r²SCAN on HSE06 geometries gives the (V_N–Ga_Al) defect complex in w-aluminum nitride (charge +2, spin 1/2, about Cs symmetry, nucleus: N with 3 Al at 1.88 to 1.91 Å and 1 Ga at 1.90 Å, 1.9 Å from the atom with the most spin) an e²Qq/h (¹⁴N) of 1.52 MHz and a Voronoi spin population of the atom of 0.049 electrons. r²SCAN on HSE06 geometries gives Co_B in c-boron nitride (charge +1, spin 1/2, about Cs symmetry, nucleus: N with 4 B at 1.54 to 1.57 Å, 3.96 Å from the atom with the most spin) an e²Qq/h (¹⁴N) of -0.30 MHz and a Voronoi spin population of the atom of 0.018 electrons.